Simulation summary

At the transition-state theory on r2SCAN+rVV10 level, one Ar atom in a-SiCN:H (21 at.% H, Si46N32C26H28) (at one cell's bottleneck, in a ring of 6 Si, 3 C and 3 N atoms, centred 0.64 Å from the nearest atom of the undisturbed glass, closest contact Ar to H 2.30 Å) (remark: not checked against measurements; the glass is a bond-switching model; bonds of the glass change; uncertain by an order of magnitude or more; a real film may be far more permeable) shows a log₁₀ gas permeability in mol·m/(m²·s·Pa), that cell, dilute limit, 25 °C of -87.9, a log₁₀ gas permeability in mol·m/(m²·s·Pa), that cell, dilute limit, 200 °C of -60.8 and a log₁₀ gas permeability in mol·m/(m²·s·Pa), that cell, dilute limit, 400 °C of -47.0.
According to transition-state theory on r2SCAN+rVV10, one H2O molecule in porous low-k organosilicate glass (SiCOH) with two methyl groups per three Si atoms (simulated as Si27C18O45H54) (at one cell's bottleneck, centred 2.62 Å from the nearest atom of the undisturbed glass, closest contact H to H 2.50 Å) (remark: this method missed its lab check on average over such films; the glass is a bond-switching model; may hold only below about 10^5 Pa; one of the path's saddles is unconfirmed, so the barrier may be too low; uncertain by an order of magnitude or more; a real film may be far more permeable) has a log₁₀ gas permeability in mol·m/(m²·s·Pa), that cell, dilute limit, 25 °C of -9.8.
At the transition-state theory on r2SCAN+rVV10 level, one N2 molecule in OSG network (SiCOH) of composition Si22C22O33H66 with as many CH3 groups as silicon atoms (at one cell's bottleneck, centred 1.81 Å from the nearest atom of the undisturbed glass, closest contact N to H 2.46 Å) (remark: not checked against measurements; the glass is a bond-switching model; one of the path's saddles is unconfirmed, so the barrier may be too low; uncertain by an order of magnitude or more; a real film may be far more permeable) shows a log₁₀ gas permeability in mol·m/(m²·s·Pa), that cell, dilute limit, 25 °C of -18.3, a log₁₀ gas permeability in mol·m/(m²·s·Pa), that cell, dilute limit, 200 °C of -16.9 and a log₁₀ gas permeability in mol·m/(m²·s·Pa), that cell, dilute limit, 400 °C of -16.1.
At the transition-state theory on r2SCAN+rVV10 level, one Kr atom in bridged organosilica glass (SiCOH) with 25% CH2 and 75% O bridges (simulated as Si32C16O48H32) (at one cell's bottleneck, in a ring of 8 Si, 3 C and 5 O atoms, centred 1.83 Å from the nearest atom of the undisturbed glass, closest contact Kr to H 2.37 Å) (remark: not checked against measurements; the glass is a bond-switching model; may hold only below about 10^5 Pa; uncertain by an order of magnitude or more; a real film may be far more permeable) shows a log₁₀ gas permeability in mol·m/(m²·s·Pa), that cell, dilute limit, 25 °C of -29.7.
At the transition-state theory on r2SCAN+rVV10 level, one Ar atom in amorphous SiOₓ with x = 1.75 (modelled as Si40O70) (at one cell's bottleneck, in a ring of 7 Si and 7 O atoms, centred 1.96 Å from the nearest atom of the undisturbed glass, closest contact Ar to O 2.60 Å) (remark: not checked against measurements; the glass is a bond-switching model; uncertain by an order of magnitude or more; a real film may be far more permeable) shows a log₁₀ gas permeability in mol·m/(m²·s·Pa), that cell, dilute limit, 200 °C of -26.5, a log₁₀ gas permeability in mol·m/(m²·s·Pa), that cell, dilute limit, 400 °C of -22.8 and a log₁₀ gas permeability in mol·m/(m²·s·Pa), that cell, dilute limit, 900 °C of -19.0.
At the transition-state theory on PBE0-D3(BJ) on r2SCAN+rVV10 geometries level, one NH3 molecule in SiO2 in the amorphous state (remark: not checked against measurements; a learned potential made the glass; may hold only below about 10^3 Pa; uncertain by an order of magnitude or more; a real film may be far more permeable; in some cells a lower path may be missing) shows a decadic logarithm of the gas permeability coefficient in mol/(m s Pa), low-concentration limit, 25 °C, median of 5 model cells of -20.5.
At the transition-state theory on PBE0-D3(BJ) on r2SCAN+rVV10 geometries level, one Ar atom in silicon (amorphous, hydrogenated, 10 at.% H, cell formula H12Si108) (remark: not checked against measurements; a learned potential made the glass; uncertain by an order of magnitude or more; a real film may be far more permeable) shows a decadic logarithm of the gas permeability coefficient in mol/(m s Pa), low-concentration limit, 25 °C, median of 5 model cells of -80.2, a decadic logarithm of the gas permeability coefficient in mol/(m s Pa), low-concentration limit, 200 °C, median of 5 model cells of -55.8 and a decadic logarithm of the gas permeability coefficient in mol/(m s Pa), low-concentration limit, 400 °C, median of 5 model cells of -43.5.
According to transition-state theory on r2SCAN on r2SCAN+rVV10 geometries, one triplet O2 molecule in a-C:H with 36 at.% H (modeled as C96H54) (remark: not checked against measurements; the glass is a bond-switching model; the search can miss sites where the gas takes an electron or reacts; uncertain by an order of magnitude or more; a real film may be far more permeable; in some cells a lower path may be missing, or another electronic state may be lower, or the top is approximate, as no saddle converged) has a decadic logarithm of the gas permeability coefficient in mol/(m s Pa), low-concentration limit, 200 °C, median of 5 model cells of -32.1 and a decadic logarithm of the gas permeability coefficient in mol/(m s Pa), low-concentration limit, 400 °C, median of 5 model cells of -27.0.
At the transition-state theory on r2SCAN+rVV10 level, one HF molecule in non-crystalline SiC hydrogenated to 42 at.% H (cell formula Si40C44H60) (at one cell's bottleneck, centred 1.34 Å from the nearest atom of the undisturbed glass, closest contact H to H 1.24 Å) (remark: not checked against measurements; the glass is a bond-switching model; uncertain by an order of magnitude or more; a real film may be far more permeable) shows a log₁₀ gas permeability in mol·m/(m²·s·Pa), that cell, dilute limit, 200 °C of -16.3 and a log₁₀ gas permeability in mol·m/(m²·s·Pa), that cell, dilute limit, 400 °C of -15.9.
According to transition-state theory on r2SCAN on r2SCAN+rVV10 geometries, one Kr atom in a-SiCN:H (39 at.% H, Si36N22C28H54) (remark: not checked against measurements; the glass is a bond-switching model; uncertain by an order of magnitude or more; a real film may be far more permeable) has a decadic logarithm of the gas permeability coefficient in mol/(m s Pa), low-concentration limit, 25 °C, median of 5 model cells of -34.8, a decadic logarithm of the gas permeability coefficient in mol/(m s Pa), low-concentration limit, 200 °C, median of 5 model cells of -27.2 and a decadic logarithm of the gas permeability coefficient in mol/(m s Pa), low-concentration limit, 400 °C, median of 5 model cells of -23.3.
At the transition-state theory on r2SCAN+rVV10 level, one Ar atom in amorphous Al2SiO5 (at one cell's bottleneck, in a ring of 4 Al, 2 Si and 6 O atoms, centred 1.58 Å from the nearest atom of the undisturbed glass, closest contact Ar to O 2.51 Å) (remark: not checked against measurements; a learned potential made the glass; bonds of the glass change; uncertain by an order of magnitude or more; a real film may be far more permeable) shows a log₁₀ gas permeability in mol·m/(m²·s·Pa), that cell, dilute limit, 25 °C of -77.5, a log₁₀ gas permeability in mol·m/(m²·s·Pa), that cell, dilute limit, 200 °C of -54.2, a log₁₀ gas permeability in mol·m/(m²·s·Pa), that cell, dilute limit, 400 °C of -42.4 and a log₁₀ gas permeability in mol·m/(m²·s·Pa), that cell, dilute limit, 900 °C of -30.4.
According to transition-state theory on r2SCAN+rVV10, one CO molecule in borophosphosilicate glass with three B and two P to 14 Si (modelled as Si28B6P4O75) (at one cell's bottleneck, in a ring of 7 Si, 2 B and 9 O atoms, centred 2.34 Å from the nearest atom of the undisturbed glass, closest contact C to O 2.61 Å) (remark: not checked against measurements; the glass is a bond-switching model; uncertain by an order of magnitude or more; a real film may be far more permeable) has a log₁₀ gas permeability in mol·m/(m²·s·Pa), that cell, dilute limit, 25 °C of -23.0, a log₁₀ gas permeability in mol·m/(m²·s·Pa), that cell, dilute limit, 200 °C of -20.0, a log₁₀ gas permeability in mol·m/(m²·s·Pa), that cell, dilute limit, 400 °C of -18.5 and a log₁₀ gas permeability in mol·m/(m²·s·Pa), that cell, dilute limit, 900 °C of -16.8.
At the transition-state theory on r2SCAN+rVV10 level, one NO molecule in amorphous SiOCN with 11% H (modelled as Si40O40N18C10H14) (at one cell's bottleneck, in a ring of 9 Si, 2 C, 4 N and 3 O atoms, centred 1.96 Å from the nearest atom of the undisturbed glass, closest contact N to H 2.33 Å) (remark: not checked against measurements; the glass is a bond-switching model; the search can miss sites where the gas takes an electron or reacts; uncertain by an order of magnitude or more; a real film may be far more permeable) shows a log₁₀ gas permeability in mol·m/(m²·s·Pa), that cell, dilute limit, 200 °C of -23.9 and a log₁₀ gas permeability in mol·m/(m²·s·Pa), that cell, dilute limit, 400 °C of -21.4.
At the transition-state theory on r2SCAN+rVV10 level, one He atom in phosphosilicate glass with one P to eight Si (modelled as Si32P4O74) (at one cell's bottleneck, in a ring of 5 Si, 1 P and 6 O atoms, centred 2.12 Å from the nearest atom of the undisturbed glass, closest contact He to O 2.33 Å) (remark: not checked against measurements; the glass is a bond-switching model; uncertain by an order of magnitude or more; a real film may be far more permeable) shows a log₁₀ gas permeability in mol·m/(m²·s·Pa), that cell, dilute limit, 25 °C of -18.7, a log₁₀ gas permeability in mol·m/(m²·s·Pa), that cell, dilute limit, 200 °C of -16.7, a log₁₀ gas permeability in mol·m/(m²·s·Pa), that cell, dilute limit, 400 °C of -15.7 and a log₁₀ gas permeability in mol·m/(m²·s·Pa), that cell, dilute limit, 900 °C of -14.6.
At the transition-state theory on r2SCAN+rVV10 level, one Ar atom in amorphous ZrO2 (at one cell's bottleneck, in a ring of 5 Zr and 5 O atoms, centred 0.95 Å from the nearest atom of the undisturbed glass, closest contact Ar to O 2.41 Å) (remark: not checked against measurements; a learned potential made the glass; bonds of the glass change; a lower path may be missing; uncertain by an order of magnitude or more; a real film may be far more permeable) shows a log₁₀ gas permeability in mol·m/(m²·s·Pa), that cell, dilute limit, 25 °C of -101.1, a log₁₀ gas permeability in mol·m/(m²·s·Pa), that cell, dilute limit, 200 °C of -68.9 and a log₁₀ gas permeability in mol·m/(m²·s·Pa), that cell, dilute limit, 400 °C of -52.6.
At the transition-state theory on r2SCAN+rVV10 level, one HF molecule in Si4O5N2 in the amorphous state (at one cell's bottleneck, in a ring of 8 Si, 1 N and 7 O atoms, centred 2.34 Å from the nearest atom of the undisturbed glass, closest contact H to O 1.80 Å) (remark: not checked against measurements; a learned potential made the glass; may hold only below about 10^3 Pa; for the intact gas, which may also react with the glass; one of the path's saddles is unconfirmed, so the barrier may be too low; the top is approximate, as no saddle converged; uncertain by an order of magnitude or more; a real film may be far more permeable) shows a log₁₀ gas permeability in mol·m/(m²·s·Pa), that cell, dilute limit, 25 °C of -15.0.
At the transition-state theory on r2SCAN+rVV10 level, one N2 molecule in amorphous Al2O3 (at one cell's bottleneck, centred 0.73 Å from the nearest atom of the undisturbed glass, closest contact N to O 1.95 Å) (remark: not checked against measurements; a learned potential made the glass; bonds of the glass change; for the intact gas, which may also react with the glass; the gas is partly an ion, which semilocal DFT favours; one of the path's saddles is unconfirmed, so the barrier may be too low; a lower path may be missing; uncertain by an order of magnitude or more; a real film may be far more permeable) shows a log₁₀ gas permeability in mol·m/(m²·s·Pa), that cell, dilute limit, 25 °C of -100.9, a log₁₀ gas permeability in mol·m/(m²·s·Pa), that cell, dilute limit, 200 °C of -69.4 and a log₁₀ gas permeability in mol·m/(m²·s·Pa), that cell, dilute limit, 400 °C of -53.5.
According to transition-state theory on r2SCAN+rVV10, one NO molecule in 7 at.% F-doped silica glass (SiOF) modeled as Si36F8O68 (at one cell's bottleneck, in a ring of 7 Si and 7 O atoms, centred 2.09 Å from the nearest atom of the undisturbed glass, closest contact O to O 2.61 Å) (remark: not checked against measurements; the glass is a bond-switching model; the search can miss sites where the gas takes an electron or reacts; uncertain by an order of magnitude or more; a real film may be far more permeable) has a log₁₀ gas permeability in mol·m/(m²·s·Pa), that cell, dilute limit, 25 °C of -22.9, a log₁₀ gas permeability in mol·m/(m²·s·Pa), that cell, dilute limit, 200 °C of -20.2, a log₁₀ gas permeability in mol·m/(m²·s·Pa), that cell, dilute limit, 400 °C of -18.8 and a log₁₀ gas permeability in mol·m/(m²·s·Pa), that cell, dilute limit, 900 °C of -17.2.
According to transition-state theory on r2SCAN on r2SCAN+rVV10 geometries, one Ar atom in hydrogenated amorphous silicon nitride (SiN:H) with 20% H (modelled as Si44N62H26) (remark: not checked against measurements; the glass is a bond-switching model; uncertain by an order of magnitude or more; a real film may be far more permeable) has a decadic logarithm of the gas permeability coefficient in mol/(m s Pa), low-concentration limit, 25 °C, median of 5 model cells of -73.6, a decadic logarithm of the gas permeability coefficient in mol/(m s Pa), low-concentration limit, 200 °C, median of 5 model cells of -51.7 and a decadic logarithm of the gas permeability coefficient in mol/(m s Pa), low-concentration limit, 400 °C, median of 5 model cells of -40.6.
According to transition-state theory on PBE0-D3(BJ) on r2SCAN+rVV10 geometries, one He atom in Nb2O5 in the amorphous state (remark: not checked against measurements; a learned potential made the glass; uncertain by an order of magnitude or more; a real film may be far more permeable) has a decadic logarithm of the gas permeability coefficient in mol/(m s Pa), low-concentration limit, 25 °C, median of 5 model cells of -22.6, a decadic logarithm of the gas permeability coefficient in mol/(m s Pa), low-concentration limit, 200 °C, median of 5 model cells of -19.1 and a decadic logarithm of the gas permeability coefficient in mol/(m s Pa), low-concentration limit, 400 °C, median of 5 model cells of -17.3.
According to transition-state theory on r2SCAN+rVV10, one Kr atom in organosilicate glass (SiCOH) with one methyl group to three Si (modelled as Si30C10O55H30) (at one cell's bottleneck, centred 1.52 Å from the nearest atom of the undisturbed glass, closest contact Kr to H 2.78 Å) (remark: not checked against measurements; the glass is a bond-switching model; uncertain by an order of magnitude or more; a real film may be far more permeable) has a log₁₀ gas permeability in mol·m/(m²·s·Pa), that cell, dilute limit, 25 °C of -15.7, a log₁₀ gas permeability in mol·m/(m²·s·Pa), that cell, dilute limit, 200 °C of -15.0 and a log₁₀ gas permeability in mol·m/(m²·s·Pa), that cell, dilute limit, 400 °C of -14.6.
At the transition-state theory on PBE0-D3(BJ) on r2SCAN+rVV10 geometries level, one H2 molecule in amorphous HfSiO4 (remark: not checked against measurements; a learned potential made the glass; uncertain by an order of magnitude or more; a real film may be far more permeable; in some cells the top is approximate, as no saddle converged) shows a decadic logarithm of the gas permeability coefficient in mol/(m s Pa), low-concentration limit, 25 °C, median of 5 model cells of -24.1, a decadic logarithm of the gas permeability coefficient in mol/(m s Pa), low-concentration limit, 200 °C, median of 5 model cells of -20.1, a decadic logarithm of the gas permeability coefficient in mol/(m s Pa), low-concentration limit, 400 °C, median of 5 model cells of -18.1 and a decadic logarithm of the gas permeability coefficient in mol/(m s Pa), low-concentration limit, 900 °C, median of 5 model cells of -16.0.
At the transition-state theory on r2SCAN on r2SCAN+rVV10 geometries level, one H2O molecule in amorphous Ta2O5 (remark: not checked against measurements; a learned potential made the glass; may hold only below about 10^-4 Pa; for the intact gas, which may also react with the glass; uncertain by an order of magnitude or more; a real film may be far more permeable; in some cells a lower path may be missing, or the top is approximate, as no saddle converged, or the gas reacts beyond the saddle, or one of the path's saddles is unconfirmed, so the barrier may be too low) shows a decadic logarithm of the gas permeability coefficient in mol/(m s Pa), low-concentration limit, 25 °C, median of 5 model cells of -37.2.
According to transition-state theory on r2SCAN+rVV10, one HCl molecule in hydrogen-free a-SiOC containing 9 at.% carbon (Si42C10O64 cell) (at one cell's bottleneck, in a ring of 12 Si, 1 C and 11 O atoms, centred 2.72 Å from the nearest atom of the undisturbed glass, closest contact H to O 1.94 Å) (remark: not checked against measurements; the glass is a bond-switching model; for the intact gas, which may also react with the glass; the top is approximate, as no saddle converged; uncertain by an order of magnitude or more; a real film may be far more permeable) has a log₁₀ gas permeability in mol·m/(m²·s·Pa), that cell, dilute limit, 200 °C of -13.8, a log₁₀ gas permeability in mol·m/(m²·s·Pa), that cell, dilute limit, 400 °C of -14.1 and a log₁₀ gas permeability in mol·m/(m²·s·Pa), that cell, dilute limit, 900 °C of -14.3.
According to transition-state theory on r2SCAN+rVV10, one Kr atom in sp²-hybridized amorphous BN (at one cell's bottleneck, in a ring of 9 B and 9 N atoms, centred 2.07 Å from the nearest atom of the undisturbed glass, closest contact Kr to N 2.60 Å) (remark: not checked against measurements; the glass is a bond-switching model; bonds of the glass change; uncertain by an order of magnitude or more; a real film may be far more permeable) has a log₁₀ gas permeability in mol·m/(m²·s·Pa), that cell, dilute limit, 25 °C of -49.8, a log₁₀ gas permeability in mol·m/(m²·s·Pa), that cell, dilute limit, 200 °C of -36.7 and a log₁₀ gas permeability in mol·m/(m²·s·Pa), that cell, dilute limit, 400 °C of -30.0.
According to transition-state theory on PBE0-D3(BJ) on r2SCAN+rVV10 geometries, one Kr atom in amorphous SiBCN with 8% H (modelled as Si28B24N54C8H10) (remark: not checked against measurements; the glass is a bond-switching model; uncertain by an order of magnitude or more; a real film may be far more permeable) has a decadic logarithm of the gas permeability coefficient in mol/(m s Pa), low-concentration limit, 200 °C, median of 5 model cells of -36.3 and a decadic logarithm of the gas permeability coefficient in mol/(m s Pa), low-concentration limit, 400 °C, median of 5 model cells of -29.8.
According to transition-state theory on r2SCAN+rVV10, one He atom in amorphous InGaZnO4 (at one cell's bottleneck, in a ring of 3 Ga, 1 Zn and 4 O atoms, centred 1.67 Å from the nearest atom of the undisturbed glass, closest contact He to O 2.05 Å) (remark: not checked against measurements; a learned potential made the glass; uncertain by an order of magnitude or more; a real film may be far more permeable) has a log₁₀ gas permeability in mol·m/(m²·s·Pa), that cell, dilute limit, 25 °C of -37.7, a log₁₀ gas permeability in mol·m/(m²·s·Pa), that cell, dilute limit, 200 °C of -28.7 and a log₁₀ gas permeability in mol·m/(m²·s·Pa), that cell, dilute limit, 400 °C of -24.2.
According to transition-state theory on r2SCAN+rVV10, one Ar atom in amorphous SiO2 (OH/Si = 1/6, modeled as Si36O75H6) (at one cell's bottleneck, in a ring of 7 Si and 7 O atoms, centred 2.17 Å from the nearest atom of the undisturbed glass, closest contact Ar to O 2.69 Å) (remark: not checked against measurements; the glass is a bond-switching model; uncertain by an order of magnitude or more; a real film may be far more permeable) has a log₁₀ gas permeability in mol·m/(m²·s·Pa), that cell, dilute limit, 25 °C of -29.5, a log₁₀ gas permeability in mol·m/(m²·s·Pa), that cell, dilute limit, 200 °C of -23.8 and a log₁₀ gas permeability in mol·m/(m²·s·Pa), that cell, dilute limit, 400 °C of -20.9.